First-principles data

Task: estimate the HSE result for cubic AuClRb2 [Fm-3m].
Answer: computed smallest direct gap 4.027 eV

Task: estimate the r²SCAN result for monoclinic ordered Ga0.5Al0.5P0.75Sb0.25 [C2].
Answer: density 3.794 g/cm³, mean distance to the nearest neighbour 2.404 Å, lattice constant a 12.57 Å, lattice constant b 5.637 Å, lattice constant c 5.636 Å and β of the conventional cell 116.6 °

Q: What does HSE give for trigonal F6GaNb [P312]?
A: The computed band gap is 4.16 eV.

Task: estimate the GGA-PBEsol result for triclinic F5ScSr [P-1].
Answer: volume 15.1 Å³ per atom